Computed values

According to r2SCAN meta-GGA, an O atom (bonded to 1 In, 1 Ga and 1 Zn; 3.73 Å from the defect) at interstitial H (charge -1; as H on metal; nearest metals Zn at 1.6 Å, Ga at 2.0 Å, Zn at 2.2 Å, Zn at 2.8 Å and Ga at 2.9 Å) in a-InGaZnO₄ cooled at a rate of 3 × 10¹² K/s (remark: such values missed their lab check; a learned potential made the glass; usually not the lowest form at this charge) has an electric quadrupole coupling constant C_Q of the O-17 nucleus of 4.56 MHz and an asymmetry ηQ of the quadrupole coupling tensor of 0.57.